DFT results

trigonal WVSi3C5 (P3m1) / DFT (PBEsol) / volume per atom: 11.0 Å³/atom